Simulation summary

Compound  System  Method  Remark  Result
Hf0.5Zr0.5O2:Ba (Pca2₁, 6.25% cation-site substitution, 3.12% of O sites vacant for charge balance)  ε_xx = ε_yy = +2% referred to the polar phase's (111) plane, this phase's own lowest-energy orientation, one SQS realization, Hf15Zr15Ba2O62  r2SCAN+rVV10  the best-oriented polar phase is strongly distorted  effective coordination number of Ba 7.4; mean Ba bond length 2.645 angstrom; effective coordination number of Hf 6.5; mean Hf bond length 2.128 angstrom; effective coordination number of Zr 6.4; mean Zr bond length 2.146 angstrom
perovskite-type BaZrO3 with 2 Gd and 1 vacancy, both on the Ba sublattice, per 8 formula units  lowest-energy ordering found, stress-free Pmm2 structure  r2SCAN+rVV10  not checked against measurements  effective coordination number of Ba 10.2; maximum displacement of barium atoms from their ideal sites 0.18 angstrom; mean zirconium–ligand distance 2.100 angstrom; shortest Zr bond length 2.035 angstrom; effective coordination number of Zr 5.9; maximum displacement of zirconium atoms from their ideal sites 0.10 angstrom
Ba:Hf0.5Zr0.5O2 in the antipolar Pbca phase, 3.12 cation% Ba, with compensating V_O on 1.56% of O sites  ε_xx = ε_yy = +1% referred to the polar phase's (111) plane, this phase's own lowest-energy orientation, one SQS realization, Zr16Hf15BaO63  r2SCAN+rVV10  -  effective coordination number of Ba 7.4; mean Ba bond length 2.632 angstrom; effective coordination number of Hf 6.7; mean Hf bond length 2.137 angstrom; effective coordination number of Zr 6.6; mean Zr bond length 2.154 angstrom
BaO:Ca (rock salt, 2 Ca_Ba in 16 f.u.)  one quasi-random cell, stress-free, space group Fmmm  r2SCAN+rVV10  not checked against measurements; its symmetry isn't settled  effective coordination number of Ba 5.9; maximum displacement of barium atoms from their ideal sites 0.07 angstrom; maximum displacement of oxygen atoms from their ideal sites 0.20 angstrom